Simulation summary

compound & case & method & remark & preferred charge state for a Fermi level at the Si valence-band edge [e] & stable charge state at the Si CBM [e] \\
\hline
(V_O + H) complex near the interface of Al-doped HfO2/SiO2 on Si(001) & 0.5 Å into the amorphous SiO2 from interface 2, the first interface of SiO2 with HfO2 & hybrid DFT (HSE06) & one site in one model; shallow levels aren't counted; the passivant doesn't stay bonded at the defect; includes a wider rearrangement of the stack & 1 & -1 \\